With r²SCAN+rVV10, we obtain for Amm2 BaTiO3(100) on Pm-3m SrZrO3(100) an ideal work of separation of 3.11 J/m², a minimum atom–atom distance between film and substrate of 1.89 Å and an interface dipole potential step ΔV of 1.94 eV.